Relaxed structures from a DFT study of these cases, among others:
- the reaction H(surface) + HI(g) → I(surface) + H2(g) on Si(100)-(2×1), with one H on each dimer atom, after replacing 0.8 H per nm² by I
- the reaction H(surface) + 1/2 I2(g) → I(surface) + 1/2 H2(g) on Si(100)-(2×1), with one H on each dimer atom, after replacing 0.8 H per nm² by I
- the removal of one surface atom as SiI(g) on Si(100)-(2×1), with one H on each dimer atom, after replacing 0.8 H per nm² by I
- the removal of one surface atom as SiH(g) on Si(100)-(2×1), with one H on each dimer atom
- the reaction H(surface) + HI(g) → I(surface) + H2(g) on Si(100)-(2×1), with one H on each dimer atom, after replacing 1.7 H per nm² by I
- the reaction H(surface) + 1/2 I2(g) → I(surface) + 1/2 H2(g) on Si(100)-(2×1), with one H on each dimer atom, after replacing 1.7 H per nm² by I
- the removal of one surface atom as SiI(g) on Si(100)-(2×1), with one H on each dimer atom, after replacing 1.7 H per nm² by I
- the removal of one surface atom as SiI2(g) on Si(100)-(2×1), with one H on each dimer atom, after replacing 1.7 H per nm² by I

They can include metastable forms and reference structures, such as a clean host or a free molecule. Learned potentials proposed many of the starting structures, and made any amorphous part.

The surface at one coverage (23 H, 1 I and 56 Si atoms), relaxed in r2SCAN+rVV10 with the first 32 atoms held:
80
Lattice="10.8715 0 0 0 10.8715 0 0 0 30" pbc="T T F"
H 0.806 0.806 2.006
H 6.239 0.804 2
H 1.912 1.912 2.006
H 7.35 1.914 2
H 3.524 3.524 2.006
H 8.957 3.522 2
H 4.63 4.63 2.006
H 10.068 4.632 2
H 0.804 6.239 2
H 6.242 6.242 2.006
H 7.348 7.348 2.006
H 1.914 7.35 2
H 3.522 8.957 2
H 8.959 8.959 2.006
H 4.632 10.068 2
H 10.066 10.066 2.006
Si 0 0 2.928
Si 5.436 0 2.928
Si 2.718 2.718 2.928
Si 8.154 2.718 2.928
Si 0 5.436 2.928
Si 5.436 5.436 2.928
Si 2.718 8.154 2.928
Si 8.154 8.154 2.928
Si 4.077 1.359 4.287
Si 9.513 1.359 4.287
Si 1.359 4.077 4.287
Si 6.795 4.077 4.287
Si 4.077 6.795 4.287
Si 9.513 6.795 4.287
Si 1.359 9.513 4.287
Si 6.795 9.513 4.287
Si 8.131 0.023 5.644
Si 5.46 2.693 5.643
Si 10.848 2.741 5.644
Si 8.177 5.413 5.642
Si 2.694 5.46 5.644
Si 0.022 8.131 5.643
Si 5.412 8.177 5.644
Si 2.741 10.849 5.642
Si 1.358 1.357 6.916
Si 4.077 4.076 6.913
Si 6.797 6.795 6.916
Si 9.512 9.512 6.918
Si 6.795 1.359 7.086
Si 9.511 4.077 7.083
Si 1.357 6.796 7.083
Si 4.076 9.514 7.083
Si 0.001 -0.001 8.233
Si 2.722 2.715 8.227
Si 5.439 5.432 8.227
Si 8.155 8.153 8.234
Si 8.156 2.717 8.486
Si 10.865 5.441 8.482
Si 2.712 8.16 8.482
Si 5.436 10.869 8.485
Si 9.591 1.282 9.725
Si 3.999 1.432 9.725
Si 1.422 3.992 9.709
Si 6.72 4.153 9.725
Si 4.16 6.731 9.709
Si 9.434 6.873 9.731
Si 6.871 9.433 9.725
Si 1.28 9.59 9.731
Si 2.211 0.508 10.949
Si 0.507 2.211 10.949
Si 4.931 3.221 10.941
Si 3.227 4.926 10.892
Si 7.645 5.942 10.949
Si 5.942 7.646 10.949
Si 8.661 10.364 10.943
Si 10.364 8.66 10.953
H 2.591 0.129 12.342
H 0.128 2.601 12.338
H 5.278 2.873 12.349
H 8.022 5.561 12.342
H 5.551 8.024 12.338
H 10.739 8.283 12.346
H 8.279 10.744 12.335
I 2.551 5.602 13.181

A gas (1 I and 1 Si atoms, net moment 1 μB), relaxed in r2SCAN+rVV10:
2
pbc="F F F"
Si 0 0.008 -1.224
I 0 -0.008 1.224

The surface at one coverage (22 H, 2 I and 56 Si atoms), relaxed in r2SCAN+rVV10 with the first 32 atoms held:
80
Lattice="10.8715 0 0 0 10.8715 0 0 0 30" pbc="T T F"
H 0.806 0.806 2.006
H 6.239 0.804 2
H 1.912 1.912 2.006
H 7.35 1.914 2
H 3.524 3.524 2.006
H 8.957 3.522 2
H 4.63 4.63 2.006
H 10.068 4.632 2
H 0.804 6.239 2
H 6.242 6.242 2.006
H 7.348 7.348 2.006
H 1.914 7.35 2
H 3.522 8.957 2
H 8.959 8.959 2.006
H 4.632 10.068 2
H 10.066 10.066 2.006
Si 0 0 2.928
Si 5.436 0 2.928
Si 2.718 2.718 2.928
Si 8.154 2.718 2.928
Si 0 5.436 2.928
Si 5.436 5.436 2.928
Si 2.718 8.154 2.928
Si 8.154 8.154 2.928
Si 4.077 1.359 4.287
Si 9.513 1.359 4.287
Si 1.359 4.077 4.287
Si 6.795 4.077 4.287
Si 4.077 6.795 4.287
Si 9.513 6.795 4.287
Si 1.359 9.513 4.287
Si 6.795 9.513 4.287
Si 8.13 0.023 5.645
Si 5.459 2.695 5.641
Si 10.848 2.742 5.645
Si 8.177 5.412 5.643
Si 2.695 5.459 5.645
Si 0.023 8.131 5.641
Si 5.412 8.178 5.645
Si 2.741 10.848 5.643
Si 1.36 1.358 6.916
Si 4.078 4.075 6.916
Si 6.795 6.794 6.916
Si 9.514 9.511 6.916
Si 6.792 1.361 7.082
Si 9.511 4.078 7.085
Si 1.357 6.797 7.082
Si 4.076 9.513 7.085
Si 2.722 2.713 8.231
Si 5.441 5.432 8.231
Si 8.157 8.149 8.231
Si 0.005 10.868 8.231
Si 5.432 0.007 8.483
Si 8.147 2.721 8.483
Si 10.868 5.442 8.484
Si 2.712 8.157 8.483
Si 9.575 1.273 9.711
Si 4 1.437 9.734
Si 1.444 4.014 9.711
Si 6.716 4.152 9.733
Si 4.139 6.709 9.711
Si 9.436 6.872 9.734
Si 6.88 9.449 9.711
Si 1.28 9.588 9.733
Si 0.507 2.21 10.894
Si 5.943 7.646 10.894
Si 2.212 0.504 10.951
Si 4.927 3.226 10.956
Si 3.224 4.93 10.955
Si 7.648 5.94 10.951
Si 10.362 8.662 10.956
Si 8.659 10.366 10.956
H 5.306 2.845 12.348
H 2.832 5.32 12.339
H 10.742 8.282 12.348
H 8.267 10.757 12.339
H 2.556 0.158 12.36
H 7.992 5.595 12.359
I 10.696 2.893 13.176
I 5.259 8.329 13.176

The surface at one coverage (22 H, 2 I and 56 Si atoms), relaxed in r2SCAN+rVV10 with the first 32 atoms held:
80
Lattice="10.8715 0 0 0 10.8715 0 0 0 30" pbc="T T F"
H 0.806 0.806 2.006
H 6.239 0.804 2
H 1.912 1.912 2.006
H 7.35 1.914 2
H 3.524 3.524 2.006
H 8.957 3.522 2
H 4.63 4.63 2.006
H 10.068 4.632 2
H 0.804 6.239 2
H 6.242 6.242 2.006
H 7.348 7.348 2.006
H 1.914 7.35 2
H 3.522 8.957 2
H 8.959 8.959 2.006
H 4.632 10.068 2
H 10.066 10.066 2.006
Si 0 0 2.928
Si 5.436 0 2.928
Si 2.718 2.718 2.928
Si 8.154 2.718 2.928
Si 0 5.436 2.928
Si 5.436 5.436 2.928
Si 2.718 8.154 2.928
Si 8.154 8.154 2.928
Si 4.077 1.359 4.287
Si 9.513 1.359 4.287
Si 1.359 4.077 4.287
Si 6.795 4.077 4.287
Si 4.077 6.795 4.287
Si 9.513 6.795 4.287
Si 1.359 9.513 4.287
Si 6.795 9.513 4.287
Si 8.129 0.025 5.644
Si 5.457 2.696 5.646
Si 10.848 2.741 5.644
Si 8.177 5.413 5.644
Si 2.696 5.457 5.646
Si 0.025 8.129 5.644
Si 5.413 8.177 5.644
Si 2.741 10.848 5.644
Si 1.363 1.363 6.92
Si 4.077 4.077 6.926
Si 6.791 6.791 6.92
Si 9.513 9.513 6.913
Si 6.793 1.361 7.088
Si 9.513 4.077 7.086
Si 1.361 6.793 7.088
Si 4.077 9.513 7.086
Si 2.718 2.718 8.245
Si 5.436 5.436 8.245
Si 8.155 8.155 8.23
Si -0.001 10.87 8.23
Si 5.428 0.006 8.489
Si 8.148 2.725 8.489
Si 0.006 5.428 8.489
Si 2.726 8.148 8.489
Si 9.598 1.298 9.719
Si 3.998 1.437 9.742
Si 1.437 3.998 9.742
Si 6.718 4.156 9.742
Si 4.156 6.717 9.742
Si 9.428 6.856 9.719
Si 6.856 9.428 9.719
Si 1.298 9.597 9.719
Si 10.371 8.654 10.906
Si 8.655 10.37 10.906
Si 2.209 0.506 10.965
Si 0.507 2.208 10.964
Si 4.929 3.225 10.964
Si 3.226 4.928 10.963
Si 7.648 5.945 10.965
Si 5.946 7.647 10.964
H 2.586 0.112 12.353
H 0.114 2.585 12.352
H 5.305 2.85 12.358
H 2.851 5.304 12.357
H 8.042 5.569 12.353
H 5.57 8.041 12.353
I 7.986 0.168 13.188
I 0.17 7.986 13.189

The surface at one coverage (20 H, 4 I and 56 Si atoms), relaxed in r2SCAN+rVV10 with the first 32 atoms held:
80
Lattice="10.8715 0 0 0 10.8715 0 0 0 30" pbc="T T F"
H 0.806 0.806 2.006
H 6.239 0.804 2
H 1.912 1.912 2.006
H 7.35 1.914 2
H 3.524 3.524 2.006
H 8.957 3.522 2
H 4.63 4.63 2.006
H 10.068 4.632 2
H 0.804 6.239 2
H 6.242 6.242 2.006
H 7.348 7.348 2.006
H 1.914 7.35 2
H 3.522 8.957 2
H 8.959 8.959 2.006
H 4.632 10.068 2
H 10.066 10.066 2.006
Si 0 0 2.928
Si 5.436 0 2.928
Si 2.718 2.718 2.928
Si 8.154 2.718 2.928
Si 0 5.436 2.928
Si 5.436 5.436 2.928
Si 2.718 8.154 2.928
Si 8.154 8.154 2.928
Si 4.077 1.359 4.287
Si 9.513 1.359 4.287
Si 1.359 4.077 4.287
Si 6.795 4.077 4.287
Si 4.077 6.795 4.287
Si 9.513 6.795 4.287
Si 1.359 9.513 4.287
Si 6.795 9.513 4.287
Si 8.13 0.024 5.642
Si 5.459 2.695 5.644
Si 10.848 2.742 5.644
Si 8.177 5.412 5.642
Si 2.694 5.459 5.642
Si 0.024 8.13 5.644
Si 5.412 8.177 5.644
Si 2.741 10.849 5.642
Si 1.36 1.359 6.916
Si 4.076 4.078 6.915
Si 6.796 6.794 6.915
Si 9.511 9.514 6.915
Si 6.797 1.358 7.084
Si 9.511 4.079 7.084
Si 1.36 6.793 7.084
Si 4.075 9.515 7.083
Si -0.001 0.001 8.231
Si 2.717 2.719 8.232
Si 5.436 5.436 8.23
Si 8.153 8.154 8.231
Si 5.436 0.001 8.483
Si 8.154 2.719 8.484
Si 0 5.436 8.484
Si 2.718 8.154 8.482
Si 9.598 1.295 9.723
Si 4.012 1.444 9.721
Si 1.424 3.993 9.724
Si 6.71 4.143 9.721
Si 4.162 6.731 9.72
Si 9.448 6.88 9.722
Si 6.86 9.429 9.721
Si 1.274 9.578 9.72
Si 2.211 0.507 10.91
Si 3.227 4.93 10.911
Si 7.644 5.945 10.911
Si 8.661 10.364 10.911
Si 0.505 2.214 10.968
Si 4.932 3.223 10.966
Si 5.939 7.651 10.965
Si 10.368 8.659 10.966
H 0.143 2.575 12.366
H 5.294 2.86 12.363
H 5.577 8.012 12.363
H 10.73 8.297 12.363
I 7.963 0.187 13.178
I 8.331 5.251 13.181
I 2.543 5.636 13.178
I 2.915 10.67 13.17

The surface at one coverage (18 H, 6 I and 56 Si atoms), relaxed in r2SCAN+rVV10 with the first 32 atoms held:
80
Lattice="10.8715 0 0 0 10.8715 0 0 0 30" pbc="T T F"
H 0.806 0.806 2.006
H 6.239 0.804 2
H 1.912 1.912 2.006
H 7.35 1.914 2
H 3.524 3.524 2.006
H 8.957 3.522 2
H 4.63 4.63 2.006
H 10.068 4.632 2
H 0.804 6.239 2
H 6.242 6.242 2.006
H 7.348 7.348 2.006
H 1.914 7.35 2
H 3.522 8.957 2
H 8.959 8.959 2.006
H 4.632 10.068 2
H 10.066 10.066 2.006
Si 0 0 2.928
Si 5.436 0 2.928
Si 2.718 2.718 2.928
Si 8.154 2.718 2.928
Si 0 5.436 2.928
Si 5.436 5.436 2.928
Si 2.718 8.154 2.928
Si 8.154 8.154 2.928
Si 4.077 1.359 4.287
Si 9.513 1.359 4.287
Si 1.359 4.077 4.287
Si 6.795 4.077 4.287
Si 4.077 6.795 4.287
Si 9.513 6.795 4.287
Si 1.359 9.513 4.287
Si 6.795 9.513 4.287
Si 8.127 0.03 5.641
Si 5.46 2.695 5.647
Si 10.847 2.741 5.647
Si 8.18 5.406 5.641
Si 2.701 5.451 5.645
Si 0.021 8.131 5.641
Si 5.414 8.177 5.641
Si 2.735 10.857 5.646
Si 1.353 1.365 6.933
Si 4.083 4.072 6.933
Si 6.8 6.788 6.906
Si 9.507 9.52 6.906
Si 6.803 1.371 7.091
Si 9.504 4.065 7.091
Si 1.353 6.781 7.071
Si 4.083 9.526 7.071
Si 10.849 0.006 8.239
Si 5.457 5.431 8.239
Si 8.153 8.154 8.212
Si 2.717 2.719 8.261
Si 2.718 8.154 8.435
Si 5.447 0.013 8.479
Si 8.153 2.718 8.525
Si 10.86 5.424 8.479
Si 4.024 1.436 9.745
Si 1.411 4.001 9.746
Si 4.155 6.747 9.671
Si 9.439 6.875 9.699
Si 6.868 9.434 9.7
Si 1.28 9.561 9.67
Si 9.58 1.273 9.779
Si 6.727 4.163 9.778
Si 2.238 0.439 10.899
Si 3.198 4.997 10.899
Si 7.629 6.018 10.941
Si 5.903 7.684 10.928
Si 10.405 8.623 10.927
Si 8.678 10.29 10.941
Si 0.541 2.168 10.968
Si 4.894 3.268 10.967
H 5.529 8.049 12.319
H 10.78 8.257 12.318
I 2.609 5.905 13.11
I 2.83 10.399 13.106
I 0.046 2.641 13.32
I 5.393 2.793 13.317
I 8.305 5.775 13.297
I 8.006 10.529 13.3

The surface at one coverage (16 H, 8 I and 56 Si atoms), relaxed in r2SCAN+rVV10 with the first 32 atoms held:
80
Lattice="10.8715 0 0 0 10.8715 0 0 0 30" pbc="T T F"
H 0.806 0.806 2.006
H 6.239 0.804 2
H 1.912 1.912 2.006
H 7.35 1.914 2
H 3.524 3.524 2.006
H 8.957 3.522 2
H 4.63 4.63 2.006
H 10.068 4.632 2
H 0.804 6.239 2
H 6.242 6.242 2.006
H 7.348 7.348 2.006
H 1.914 7.35 2
H 3.522 8.957 2
H 8.959 8.959 2.006
H 4.632 10.068 2
H 10.066 10.066 2.006
Si 0 0 2.928
Si 5.436 0 2.928
Si 2.718 2.718 2.928
Si 8.154 2.718 2.928
Si 0 5.436 2.928
Si 5.436 5.436 2.928
Si 2.718 8.154 2.928
Si 8.154 8.154 2.928
Si 4.077 1.359 4.287
Si 9.513 1.359 4.287
Si 1.359 4.077 4.287
Si 6.795 4.077 4.287
Si 4.077 6.795 4.287
Si 9.513 6.795 4.287
Si 1.359 9.513 4.287
Si 6.795 9.513 4.287
Si 5.458 2.696 5.634
Si 10.849 2.74 5.634
Si 0.022 8.131 5.634
Si 5.413 8.176 5.634
Si 8.13 0.024 5.653
Si 8.178 5.412 5.653
Si 2.694 5.46 5.653
Si 2.742 10.848 5.653
Si 1.35 1.368 6.917
Si 4.086 4.069 6.917
Si 6.786 6.804 6.917
Si 9.521 9.504 6.917
Si 6.782 1.372 7.082
Si 9.525 4.065 7.082
Si 1.347 6.807 7.082
Si 4.09 9.5 7.082
Si 0 0.001 8.235
Si 2.718 2.718 8.235
Si 5.436 5.436 8.235
Si 8.154 8.154 8.235
Si 5.436 0 8.481
Si 8.154 2.718 8.481
Si 0 5.436 8.481
Si 2.718 8.154 8.481
Si 9.553 1.26 9.72
Si 3.978 1.4 9.719
Si 1.458 4.036 9.72
Si 6.754 4.177 9.72
Si 4.117 6.696 9.72
Si 9.413 6.835 9.719
Si 6.894 9.472 9.72
Si 1.318 9.612 9.72
Si 0.448 2.27 10.851
Si 4.989 3.166 10.85
Si 5.884 7.706 10.851
Si 10.424 8.601 10.85
Si 2.148 0.57 10.996
Si 3.288 4.866 10.996
Si 7.584 6.006 10.996
Si 8.724 10.302 10.996
I 5.902 2.253 12.93
I 10.408 3.183 12.931
I 0.466 7.689 12.93
I 4.972 8.619 12.931
I 2.341 0.379 13.442
I 3.097 5.058 13.443
I 7.776 5.815 13.442
I 8.533 10.493 13.443
